Simulation summary

Crystal; Theory; Remark; Result
Co substituting for Zr in free-standing monolayer 1T-ZrSe₂; rev-vdW-DF2; -; most stable charge state for EF at midgap -1 e
vanadium on Sn's site in free-standing monolayer 1T-SnS2; dielectric-dependent range-separated hybrid r2SCAN; a charge is only barely stable; "most stable charge state for EF at midgap -1 e; highest accessible stable charge state q 1 e; lowest stable charge state -2 e"
Co_W–H_ad defect pair in a free-standing trigonal-prismatic (2H) WSe₂ monolayer; rev-vdW-DF2; -; most stable charge state for EF at midgap 0.00 e
Cl_ad on the S-terminated surface of free-standing monolayer MoSSe (Janus 2H); HSE06 hybrid DFT; -; "most stable charge state for EF at midgap 0.00 e; highest accessible stable charge state q 1 e; lowest stable charge state -1 e"
freestanding 1T-ZrS₂ monolayer with one In adatom; HSE06 hybrid DFT; -; "most stable charge state for EF at midgap 1 e; highest accessible stable charge state q 1 e; lowest stable charge state 0.00 e"